With DFT-PBE, we obtain for ordered CrSe0.5Te0.5 [P3m1, #156] (remark: not the ground state) a V/N of 19.9 Å³/atom.